Relaxed structures from a DFT study of these cases:
- methoxo(methyl)bis(methylcyclopentadienyl)hafnium adsorbed on 4H-SiC(0001), with one OH on each top Si atom
- the reaction O-H* + Hf(MeCp)2Me(OMe) → O-Hf(MeCp)2(OMe)* + CH4 (Hf(MeCp)2Me(OMe) = methoxo(methyl)bis(methylcyclopentadienyl)hafnium) on 4H-SiC(0001), with one OH on each top Si atom
- the reaction O-H* + Hf(MeCp)2Me(OMe) → O-Hf(MeCp)2Me* + MeOH (Hf(MeCp)2Me(OMe) = methoxo(methyl)bis(methylcyclopentadienyl)hafnium) on 4H-SiC(0001), with one OH on each top Si atom

They can include metastable forms and reference structures, such as a clean host or a free molecule. Learned potentials proposed many of the starting structures, and made any amorphous part.

A slab (C62H44HfO13Si48), relaxed in r2SCAN+rVV10 with the first 36 atoms held:
168
Lattice="10.6518 0 0 -5.3259 9.2248 0 0 0 35" pbc="T T F"
H 0 0 6
H 5.326 0 6
H 2.663 1.538 6
H 7.989 1.538 6
H 0 3.075 6
H 5.326 3.075 6
H -2.663 4.613 6
H 2.663 4.613 6
H 0 6.15 6
H 5.326 6.15 6
H -2.663 7.688 6
H 2.663 7.688 6
C 0 0 7.098
C 5.326 0 7.098
C 2.663 1.537 7.098
C 7.989 1.537 7.098
C 0 3.075 7.098
C 5.326 3.075 7.098
C -2.663 4.612 7.098
C 2.663 4.612 7.098
C 0 6.15 7.098
C 5.326 6.15 7.098
C -2.663 7.687 7.098
C 2.663 7.687 7.098
Si 3.551 0 7.729
Si 8.876 0 7.729
Si 0.888 1.537 7.729
Si 6.214 1.537 7.729
Si -1.775 3.075 7.729
Si 3.551 3.075 7.729
Si 0.888 4.612 7.729
Si 6.214 4.612 7.729
Si -1.775 6.15 7.729
Si 3.551 6.15 7.729
Si -4.438 7.687 7.729
Si 0.888 7.687 7.729
C 3.551 0.001 9.617
C 8.877 0.001 9.617
C 0.888 1.536 9.617
C 6.214 1.536 9.617
C -1.775 3.076 9.617
C 3.551 3.075 9.617
C 0.888 4.611 9.617
C 6.214 4.611 9.617
C -1.775 6.151 9.617
C 3.551 6.151 9.616
C -4.438 7.686 9.617
C 0.888 7.686 9.617
Si 2.664 1.539 10.246
Si 7.989 1.539 10.246
Si 0 3.074 10.247
Si 5.327 3.073 10.246
Si -2.662 4.614 10.247
Si 2.664 4.613 10.245
Si 0 6.147 10.247
Si 5.327 6.148 10.246
Si -2.663 7.689 10.246
Si 2.663 7.689 10.245
Si -5.325 9.223 10.245
Si 0 9.223 10.246
C 2.664 1.541 12.129
C 7.989 1.541 12.129
C 0 3.071 12.131
C 5.327 3.07 12.129
C -2.662 4.616 12.132
C 2.664 4.616 12.127
C 0 6.144 12.131
C 5.327 6.144 12.128
C -2.662 7.691 12.129
C 2.663 7.692 12.128
C 0.001 9.219 12.13
C 5.327 9.219 12.128
Si 1.777 0.006 12.764
Si 7.102 0.006 12.765
Si 4.439 1.53 12.764
Si 9.765 1.53 12.763
Si 1.776 3.082 12.763
Si 7.102 3.08 12.765
Si -0.888 4.606 12.769
Si 4.439 4.605 12.764
Si -3.551 6.156 12.765
Si 1.776 6.155 12.761
Si -0.887 7.681 12.766
Si 4.439 7.68 12.762
C 1.782 6.165 14.649
C 1.782 0.016 14.657
C 7.107 0.016 14.658
C 4.444 1.52 14.655
C 9.771 1.519 14.652
C 1.781 3.092 14.655
C 7.107 3.089 14.657
C -0.883 4.596 14.667
C 4.444 4.594 14.656
C -3.546 6.168 14.656
C -0.882 7.671 14.658
C 4.443 7.669 14.652
Si 2.676 1.558 15.262
Si 8.004 1.555 15.265
Si 0.012 3.051 15.264
Si 5.338 3.054 15.266
Si -2.656 4.632 15.267
Si 2.675 4.633 15.265
Si 0.016 6.133 15.266
Si 5.337 6.13 15.263
Si -2.65 7.707 15.268
Si 2.675 7.704 15.261
Si 0.013 9.206 15.269
Si 5.338 9.202 15.26
O 2.774 1.645 16.913
O 8.132 1.628 16.912
O 0.118 2.955 16.912
O 5.433 2.981 16.915
O -2.592 4.71 16.916
O 2.767 4.712 16.915
O 0.176 6.088 16.908
O 5.438 6.054 16.914
O -2.535 7.78 16.916
O 2.786 7.763 16.907
O -5.212 9.119 16.907
O 0.115 9.144 16.917
H 1.986 2.059 17.3
H -0.666 2.55 17.319
H 4.64 2.596 17.321
H 1.997 5.149 17.314
H 7.259 5.104 17.299
H 4.641 5.679 17.322
H -3.329 8.136 17.347
H 1.982 8.09 17.34
H 4.654 8.733 17.326
H -0.683 8.787 17.337
H 7.343 1.977 17.354
H -0.603 5.813 17.411
H -1.311 4.368 18.81
H 0.867 1.035 18.945
H 8.85 0.042 19.129
H 1.297 3.788 19.089
H 7.201 3.194 19.201
H 6.745 1.497 19.491
H 4.298 7.715 19.488
C -0.711 4.535 19.694
C 0.66 4.212 19.849
C 3.945 8.654 19.929
C 0.753 0.905 20.012
C 7.103 2.418 19.974
H 7.393 5.273 20.379
C 10.38 0.141 20.629
O 8.303 2.195 20.632
H 3.135 8.414 20.619
H 6.329 2.745 20.679
H 2.516 1.974 20.868
C -1.196 5.054 20.919
C 1.629 1.379 21.026
C 1.028 4.529 21.179
C -2.582 5.545 21.189
Hf -0.575 2.601 21.283
H -2.6 6.634 21.283
H 2.005 4.4 21.62
C -0.116 5.04 21.834
C -0.064 0.211 22.019
H 7.668 5.132 22.117
C 1.113 0.971 22.267
H 4.624 8.995 22.771
H -0.163 5.362 22.863
H 1.524 1.199 23.239
C -1.132 2.79 23.458
H -1.877 3.579 23.606
H 9.076 1.856 23.818
H -0.29 3.02 24.119

A slab (C62H44HfO13Si48), relaxed in r2SCAN+rVV10 with the first 36 atoms held:
168
Lattice="10.6518 0 0 -5.3259 9.2248 0 0 0 35" pbc="T T F"
H 0 0 6
H 5.326 0 6
H 2.663 1.538 6
H 7.989 1.538 6
H 0 3.075 6
H 5.326 3.075 6
H -2.663 4.613 6
H 2.663 4.613 6
H 0 6.15 6
H 5.326 6.15 6
H -2.663 7.688 6
H 2.663 7.688 6
C 0 0 7.098
C 5.326 0 7.098
C 2.663 1.537 7.098
C 7.989 1.537 7.098
C 0 3.075 7.098
C 5.326 3.075 7.098
C -2.663 4.612 7.098
C 2.663 4.612 7.098
C 0 6.15 7.098
C 5.326 6.15 7.098
C -2.663 7.687 7.098
C 2.663 7.687 7.098
Si 3.551 0 7.729
Si 8.876 0 7.729
Si 0.888 1.537 7.729
Si 6.214 1.537 7.729
Si -1.775 3.075 7.729
Si 3.551 3.075 7.729
Si 0.888 4.612 7.729
Si 6.214 4.612 7.729
Si -1.775 6.15 7.729
Si 3.551 6.15 7.729
Si -4.438 7.687 7.729
Si 0.888 7.687 7.729
C 3.551 0.001 9.617
C 8.877 0.001 9.617
C 0.888 1.536 9.617
C 6.214 1.536 9.617
C -1.775 3.076 9.617
C 3.551 3.076 9.617
C 0.888 4.611 9.617
C 6.214 4.611 9.617
C -1.775 6.151 9.616
C 3.551 6.151 9.617
C -4.438 7.686 9.617
C 0.888 7.686 9.617
Si 2.663 1.539 10.246
Si 7.989 1.539 10.246
Si 0 3.073 10.246
Si 5.326 3.074 10.246
Si -2.662 4.614 10.245
Si 2.664 4.614 10.247
Si 0.001 6.148 10.246
Si 5.326 6.148 10.246
Si -2.663 7.689 10.246
Si 2.663 7.689 10.247
Si -5.326 9.223 10.246
Si 0.001 9.223 10.247
C 2.663 1.542 12.13
C 7.99 1.541 12.129
C 0 3.07 12.129
C 5.326 3.071 12.129
C -2.662 4.617 12.127
C 2.664 4.617 12.13
C 0.001 6.146 12.13
C 5.326 6.144 12.13
C -2.663 7.691 12.129
C 2.664 7.691 12.13
C 0.001 9.22 12.13
C 5.327 9.22 12.128
Si 1.776 0.006 12.764
Si 7.102 0.006 12.766
Si 4.439 1.532 12.765
Si 9.765 1.531 12.764
Si 1.775 3.082 12.763
Si 7.102 3.082 12.761
Si -0.887 4.606 12.764
Si 4.439 4.605 12.767
Si -3.55 6.156 12.764
Si 1.776 6.156 12.766
Si -0.888 7.681 12.764
Si 4.44 7.681 12.764
C 7.107 3.092 14.648
C 1.781 0.016 14.655
C 7.108 0.016 14.659
C 4.444 1.521 14.656
C 9.771 1.52 14.657
C 1.779 3.094 14.653
C -0.882 4.596 14.655
C 4.444 4.594 14.662
C -3.545 6.165 14.655
C 1.781 6.166 14.659
C -0.883 7.671 14.656
C 4.446 7.67 14.654
Si 2.674 1.559 15.26
Si 8.001 1.56 15.261
Si 0.012 3.056 15.264
Si 5.34 3.053 15.269
Si -2.651 4.63 15.262
Si 2.675 4.63 15.27
Si 0.011 6.131 15.266
Si 5.339 6.13 15.267
Si -2.652 7.705 15.264
Si 2.678 7.705 15.264
Si -5.313 9.204 15.268
Si 0.012 9.206 15.265
O 2.769 1.644 16.903
O 8.085 1.661 16.911
O 0.111 2.983 16.914
O 5.511 2.986 16.907
O -2.542 4.705 16.912
O 2.782 4.7 16.918
O 0.103 6.055 16.918
O 5.45 6.062 16.916
O -2.551 7.771 16.914
O 2.813 7.763 16.909
O -5.208 9.131 16.916
O 0.108 9.131 16.912
H 1.979 2.025 17.318
H 7.289 2.088 17.275
H -0.685 2.605 17.321
H 1.984 5.045 17.345
H 7.302 5.046 17.328
H -0.696 5.667 17.311
H 4.641 5.732 17.338
H -3.372 8.078 17.333
H 4.657 8.747 17.335
H -0.698 8.783 17.324
H 4.786 2.616 17.433
H 2.015 8.052 17.374
H 2.988 0.318 18.715
H 7.447 0.454 18.85
H 0.44 7.586 19.106
H 3.01 3.112 19.336
H 7.188 3.107 19.255
H 5.874 4.29 19.358
C 2.965 0.301 19.794
H 1.314 2.836 19.757
C 6.314 3.412 19.846
C 1.863 9.175 19.771
O 5.368 2.386 19.935
C 0.961 8.089 19.908
C 2.34 2.797 20.138
H -1.906 7.403 20.291
H 8.836 2.029 20.522
C 2.677 1.423 20.615
C -2.139 8.402 20.628
H 6.667 3.712 20.84
H 2.423 3.526 20.946
C 7.676 0.301 21.048
Hf 5.12 0.753 20.99
C 8.728 1.319 21.343
C 0.905 7.753 21.286
H 9.699 0.831 21.482
H 0.308 6.968 21.725
C 2.773 0.99 21.955
C 1.736 8.651 21.984
C -2.24 8.83 21.967
H 8.514 1.88 22.254
H 2.636 1.611 22.827
H -2.093 8.222 22.847
C 5.467 1.808 22.947
H 6.505 2.138 23.05
H 4.837 2.703 22.989
H 1.891 8.673 23.053
H 5.234 1.212 23.836

A slab (C62H44HfO13Si48), relaxed in r2SCAN+rVV10 with the first 36 atoms held:
168
Lattice="10.6518 0 0 -5.3259 9.2248 0 0 0 35" pbc="T T F"
H 0 0 6
H 5.326 0 6
H 2.663 1.538 6
H 7.989 1.538 6
H 0 3.075 6
H 5.326 3.075 6
H -2.663 4.613 6
H 2.663 4.613 6
H 0 6.15 6
H 5.326 6.15 6
H -2.663 7.688 6
H 2.663 7.688 6
C 0 0 7.098
C 5.326 0 7.098
C 2.663 1.537 7.098
C 7.989 1.537 7.098
C 0 3.075 7.098
C 5.326 3.075 7.098
C -2.663 4.612 7.098
C 2.663 4.612 7.098
C 0 6.15 7.098
C 5.326 6.15 7.098
C -2.663 7.687 7.098
C 2.663 7.687 7.098
Si 3.551 0 7.729
Si 8.876 0 7.729
Si 0.888 1.537 7.729
Si 6.214 1.537 7.729
Si -1.775 3.075 7.729
Si 3.551 3.075 7.729
Si 0.888 4.612 7.729
Si 6.214 4.612 7.729
Si -1.775 6.15 7.729
Si 3.551 6.15 7.729
Si -4.438 7.687 7.729
Si 0.888 7.687 7.729
C 3.551 0.001 9.616
C 8.876 0 9.618
C 0.888 1.536 9.617
C 6.214 1.537 9.616
C -1.775 3.076 9.617
C 3.551 3.077 9.617
C 0.888 4.611 9.617
C 6.214 4.612 9.616
C -1.774 6.151 9.617
C 3.551 6.151 9.617
C -4.438 7.686 9.616
C 0.888 7.686 9.617
Si 2.663 1.539 10.245
Si 7.989 1.539 10.246
Si 0 3.073 10.246
Si 5.326 3.074 10.245
Si -2.662 4.614 10.246
Si 2.663 4.615 10.247
Si 0.001 6.148 10.248
Si 5.327 6.149 10.245
Si -2.662 7.689 10.245
Si 2.662 7.688 10.248
Si -5.326 9.223 10.246
Si 0.001 9.223 10.246
C 2.664 1.541 12.128
C 7.989 1.541 12.13
C 0 3.071 12.128
C 5.327 3.072 12.128
C -2.662 4.617 12.128
C 2.663 4.617 12.131
C 0.002 6.145 12.133
C 5.327 6.147 12.128
C -2.662 7.692 12.127
C 2.662 7.689 12.133
C 0.002 9.221 12.128
C 5.326 9.221 12.129
Si 1.776 0.005 12.762
Si 7.102 0.005 12.766
Si 4.44 1.532 12.761
Si 9.764 1.532 12.764
Si 1.776 3.081 12.761
Si 7.102 3.081 12.763
Si -0.888 4.606 12.765
Si 4.44 4.608 12.763
Si -3.549 6.157 12.763
Si 1.776 6.153 12.775
Si -0.887 7.683 12.763
Si 4.438 7.681 12.764
C 1.78 3.086 14.65
C 1.78 0.015 14.654
C 7.108 0.014 14.659
C 4.447 1.522 14.651
C 9.769 1.522 14.656
C 7.108 3.09 14.654
C -0.883 4.595 14.656
C 4.446 4.6 14.652
C -3.543 6.167 14.655
C 1.781 6.158 14.676
C -0.883 7.674 14.65
C 4.443 7.671 14.654
Si 2.678 1.553 15.255
Si 8.001 1.556 15.267
Si 0.015 3.056 15.26
Si 5.34 3.057 15.26
Si -2.652 4.63 15.263
Si 2.678 4.614 15.274
Si 0.005 6.133 15.273
Si 5.34 6.133 15.259
Si -2.65 7.707 15.266
Si 2.676 7.702 15.271
Si -5.315 9.206 15.26
Si 0.012 9.205 15.265
O 2.811 1.614 16.899
O 8.096 1.639 16.917
O 0.151 2.995 16.907
O 5.45 2.968 16.91
O 2.861 4.609 16.91
O -2.564 4.704 16.917
O 0.044 6.085 16.917
O 5.446 6.066 16.909
O -2.543 7.778 16.916
O 2.79 7.788 16.92
O -5.217 9.136 16.908
O 0.108 9.123 16.916
H 7.293 2.013 17.314
H 4.629 2.635 17.306
H 7.284 5.081 17.311
H -0.776 5.733 17.296
H 4.645 5.713 17.326
H 1.98 8.135 17.328
H -3.325 8.159 17.347
H -0.685 8.723 17.308
H 4.64 8.757 17.317
H 1.993 1.833 17.37
H -0.65 2.689 17.357
H 2.11 4.407 17.487
H 2.037 6.039 18.86
H 4.331 4.52 18.972
H 2.65 0.696 19.142
H 0.889 0.858 19.197
H 9.284 2.051 19.426
H -1.126 3.804 19.403
H 0.47 5.735 19.618
H 4.756 1.78 19.692
O 1.82 4.167 19.703
C 1.547 5.547 19.705
C 1.8 0.862 19.808
H 5.866 4.755 19.81
C 4.782 4.703 19.947
C -1.418 2.959 20.03
H 8.183 3.1 20.309
H 4.442 5.676 20.303
H -3.587 9.208 20.46
C 4.468 2.23 20.632
H 1.902 6.022 20.629
C 4.421 3.614 20.899
Hf 1.997 2.741 21.041
C -0.558 2.846 21.245
H -0.371 0.65 21.503
C 4.084 1.526 21.805
H -0.155 4.961 21.801
H 4.023 0.453 21.905
C -0.138 1.642 21.859
C -0.029 3.91 22.015
C 3.944 3.766 22.226
H 3.794 4.71 22.731
C 3.777 2.474 22.795
C 0.647 1.955 22.99
C 0.719 3.368 23.085
H 1.109 1.245 23.659
H 3.454 2.263 23.802
H 1.242 3.932 23.842

A slab (C62H44HfO13Si48), relaxed in r2SCAN+rVV10 with the first 36 atoms held:
168
Lattice="10.6518 0 0 -5.3259 9.2248 0 0 0 35" pbc="T T F"
H 0 0 6
H 5.326 0 6
H 2.663 1.538 6
H 7.989 1.538 6
H 0 3.075 6
H 5.326 3.075 6
H -2.663 4.613 6
H 2.663 4.613 6
H 0 6.15 6
H 5.326 6.15 6
H -2.663 7.688 6
H 2.663 7.688 6
C 0 0 7.098
C 5.326 0 7.098
C 2.663 1.537 7.098
C 7.989 1.537 7.098
C 0 3.075 7.098
C 5.326 3.075 7.098
C -2.663 4.612 7.098
C 2.663 4.612 7.098
C 0 6.15 7.098
C 5.326 6.15 7.098
C -2.663 7.687 7.098
C 2.663 7.687 7.098
Si 3.551 0 7.729
Si 8.876 0 7.729
Si 0.888 1.537 7.729
Si 6.214 1.537 7.729
Si -1.775 3.075 7.729
Si 3.551 3.075 7.729
Si 0.888 4.612 7.729
Si 6.214 4.612 7.729
Si -1.775 6.15 7.729
Si 3.551 6.15 7.729
Si -4.438 7.687 7.729
Si 0.888 7.687 7.729
C 3.551 0.001 9.617
C 8.877 0.001 9.617
C 0.888 1.536 9.617
C 6.214 1.537 9.617
C -1.775 3.076 9.617
C 3.551 3.076 9.617
C 0.888 4.611 9.617
C 6.214 4.611 9.617
C -1.775 6.151 9.617
C 3.551 6.151 9.617
C -4.438 7.686 9.617
C 0.888 7.686 9.617
Si 2.663 1.539 10.246
Si 7.989 1.539 10.246
Si 0 3.073 10.246
Si 5.326 3.073 10.246
Si -2.663 4.615 10.246
Si 2.664 4.614 10.246
Si 0.001 6.148 10.245
Si 5.327 6.148 10.246
Si -2.663 7.689 10.246
Si 2.663 7.689 10.246
Si -5.326 9.223 10.246
Si 0.001 9.224 10.246
C 2.664 1.542 12.13
C 7.99 1.542 12.129
C 0 3.071 12.13
C 5.327 3.071 12.13
C -2.663 4.618 12.13
C 2.664 4.617 12.13
C 0.001 6.145 12.128
C 5.327 6.145 12.13
C -2.663 7.692 12.129
C 2.663 7.692 12.129
C 0.001 9.221 12.129
C 5.326 9.22 12.13
Si 1.776 0.006 12.764
Si 7.102 0.007 12.764
Si 4.439 1.532 12.765
Si 9.764 1.532 12.764
Si 1.776 3.081 12.765
Si 7.103 3.082 12.764
Si -0.887 4.607 12.764
Si 4.439 4.606 12.765
Si -3.55 6.157 12.767
Si 1.776 6.156 12.763
Si -0.887 7.681 12.761
Si 4.438 7.68 12.763
C -0.882 7.67 14.648
C 1.781 0.017 14.656
C 7.108 0.018 14.657
C 4.445 1.522 14.658
C 9.77 1.521 14.656
C 1.781 3.091 14.657
C 7.109 3.093 14.653
C -0.882 4.597 14.656
C 4.443 4.596 14.658
C -3.545 6.169 14.661
C 1.781 6.166 14.655
C 4.442 7.668 14.652
Si 2.675 1.557 15.265
Si 8.002 1.558 15.269
Si 0.011 3.057 15.265
Si 5.342 3.057 15.261
Si -2.65 4.633 15.267
Si 2.674 4.631 15.265
Si 0.012 6.132 15.262
Si 5.338 6.132 15.269
Si -2.649 7.71 15.268
Si 2.675 7.707 15.264
Si 0.012 9.204 15.261
Si 5.336 9.202 15.259
O 2.775 1.63 16.913
O 8.104 1.633 16.916
O 0.115 2.991 16.914
O 5.475 2.998 16.906
O -2.54 4.702 16.915
O 2.762 4.709 16.918
O 0.122 6.059 16.913
O 5.444 6.06 16.917
O -2.484 7.779 16.907
O 2.777 7.778 16.914
O -5.223 9.111 16.903
O 0.094 9.108 16.911
H 1.975 1.988 17.327
H 7.318 2.02 17.334
H -0.702 2.683 17.338
H 7.304 5.033 17.337
H 1.966 5.107 17.307
H -0.685 5.719 17.331
H 4.649 5.703 17.342
H 1.983 8.157 17.324
H -0.704 8.687 17.278
H 4.638 8.724 17.312
H 4.68 2.688 17.364
H -3.211 8.158 17.424
H 0.358 1.179 18.686
H 4.881 1.12 18.889
H 3.209 3.234 19.035
H -2.061 6.594 19.33
H -0.753 7.787 19.277
H 5.652 7.698 19.487
C 0.341 1.289 19.759
C 4.605 1.655 19.787
C -1.637 7.464 19.845
C 3.708 2.753 19.865
O -2.593 8.481 19.941
H 3.983 7.992 19.995
H 0.823 3.439 20.072
C 5.03 8.06 20.308
C 0.586 2.474 20.494
C 0.057 0.24 20.671
H 0.817 8.751 20.725
H -1.299 7.144 20.839
Hf 2.504 0.907 20.975
C 5.06 1.349 21.086
C 3.622 3.138 21.227
H 5.17 7.386 21.154
C 6.105 0.345 21.445
H 7.093 0.817 21.453
H 3.018 3.94 21.624
C 0.493 2.159 21.865
C 0.169 0.782 21.971
C 4.429 2.259 21.977
H 0.614 9.146 22.436
H 0.649 2.838 22.691
H 0.036 0.236 22.892
C -2.499 9.088 22.942
H 4.56 2.272 23.048
H -3.157 8.213 22.996
H -1.47 8.725 23.034
H 2.624 0.471 23.83

A slab (C62H44HfO13Si48), relaxed in r2SCAN+rVV10 with the first 36 atoms held:
168
Lattice="10.6518 0 0 -5.3259 9.2248 0 0 0 35" pbc="T T F"
H 0 0 6
H 5.326 0 6
H 2.663 1.538 6
H 7.989 1.538 6
H 0 3.075 6
H 5.326 3.075 6
H -2.663 4.613 6
H 2.663 4.613 6
H 0 6.15 6
H 5.326 6.15 6
H -2.663 7.688 6
H 2.663 7.688 6
C 0 0 7.098
C 5.326 0 7.098
C 2.663 1.537 7.098
C 7.989 1.537 7.098
C 0 3.075 7.098
C 5.326 3.075 7.098
C -2.663 4.612 7.098
C 2.663 4.612 7.098
C 0 6.15 7.098
C 5.326 6.15 7.098
C -2.663 7.687 7.098
C 2.663 7.687 7.098
Si 3.551 0 7.729
Si 8.876 0 7.729
Si 0.888 1.537 7.729
Si 6.214 1.537 7.729
Si -1.775 3.075 7.729
Si 3.551 3.075 7.729
Si 0.888 4.612 7.729
Si 6.214 4.612 7.729
Si -1.775 6.15 7.729
Si 3.551 6.15 7.729
Si -4.438 7.687 7.729
Si 0.888 7.687 7.729
C 0.888 1.539 9.617
C 6.214 1.539 9.616
C -1.775 3.074 9.617
C 3.551 3.074 9.617
C 0.888 4.613 9.617
C 6.214 4.614 9.617
C -1.775 6.149 9.617
C 3.551 6.149 9.617
C -4.438 7.689 9.617
C 0.888 7.688 9.617
C -1.775 9.224 9.617
C 3.551 9.223 9.617
Si 0 0.001 10.246
Si 5.326 0.001 10.245
Si 2.663 1.536 10.246
Si 7.989 1.536 10.246
Si 0 3.077 10.246
Si 5.327 3.077 10.245
Si -2.662 4.611 10.247
Si 2.663 4.611 10.246
Si 0.001 6.151 10.247
Si 5.327 6.151 10.246
Si -2.663 7.686 10.246
Si 2.663 7.685 10.246
C 0 0.004 12.129
C 5.326 0.004 12.127
C 2.663 1.534 12.129
C 7.989 1.533 12.128
C 0 3.08 12.13
C 5.327 3.08 12.128
C 2.664 4.608 12.129
C 7.989 4.609 12.13
C 0.001 6.154 12.131
C 5.327 6.154 12.129
C -2.663 7.683 12.13
C 2.662 7.682 12.13
Si -0.888 1.544 12.763
Si 4.44 1.544 12.761
Si 1.775 3.07 12.764
Si 7.102 3.069 12.764
Si -0.888 4.618 12.767
Si 4.44 4.619 12.764
Si 1.776 6.142 12.768
Si 7.102 6.144 12.766
Si -0.887 7.694 12.763
Si 4.438 7.693 12.763
Si -3.551 9.219 12.765
Si 1.775 9.219 12.762
C 4.446 1.555 14.65
C -0.883 1.554 14.653
C 1.78 3.059 14.656
C 7.108 3.059 14.655
C -0.883 4.629 14.66
C 4.445 4.63 14.653
C 1.782 6.13 14.663
C 7.108 6.135 14.659
C -0.882 7.705 14.652
C 4.442 7.703 14.653
C -3.546 9.21 14.659
C 1.78 9.209 14.654
Si 0.008 0.019 15.262
Si 5.337 0.021 15.26
Si 2.677 1.522 15.26
Si 8.001 1.519 15.263
Si 0.012 3.093 15.268
Si 5.34 3.095 15.261
Si -2.651 4.594 15.27
Si 2.678 4.587 15.273
Si 0.011 6.17 15.265
Si 5.338 6.17 15.266
Si -2.649 7.671 15.265
Si 2.675 7.669 15.262
O 0.087 0.082 16.909
O 5.432 0.103 16.912
O 8.097 1.443 16.915
O 2.819 1.478 16.902
O 0.12 3.148 16.912
O 5.441 3.176 16.913
O -2.557 4.513 16.92
O 2.828 4.506 16.915
O 0.096 6.262 16.913
O 5.436 6.254 16.914
O -2.523 7.61 16.913
O 2.766 7.604 16.914
H 4.616 0.461 17.3
H 9.933 0.452 17.304
H 7.295 1.074 17.318
H -0.665 3.517 17.345
H 4.638 3.566 17.299
H 7.291 4.142 17.318
H -0.706 6.645 17.304
H 4.643 6.636 17.32
H 1.944 7.275 17.311
H 2.035 1.174 17.386
H 2.127 4.056 17.414
H -3.335 7.325 17.36
H 1.888 5.76 18.867
H 2.864 0.404 19.145
H 4.141 4.813 19.102
H 1.097 0.514 19.235
H -1.063 2.008 19.408
H 4.891 1.987 19.364
H 0.343 5.311 19.599
O 1.837 3.881 19.693
C 1.432 5.223 19.701
C 2.022 0.561 19.823
H -1.223 3.72 19.802
H 5.77 4.949 19.762
C 4.716 4.838 20.029
C -1.287 2.711 20.213
C 4.646 2.274 20.378
H 8.325 2.544 20.514
H -3.326 8.914 20.488
H 1.73 5.725 20.631
H 4.417 5.728 20.584
C 4.503 3.6 20.836
Hf 2.178 2.473 21.014
H 4.45 0.313 21.423
C -0.361 2.534 21.372
H -0.138 0.329 21.483
C 4.415 1.39 21.467
C 0.107 1.301 21.883
H 0.055 4.615 22.034
C 4.113 3.533 22.196
C 0.204 3.555 22.175
C 4.098 2.166 22.594
H 3.929 4.385 22.836
C 0.952 1.554 22.987
C 1.015 2.957 23.167
H 1.459 0.809 23.583
H 3.87 1.795 23.582
H 1.575 3.479 23.927
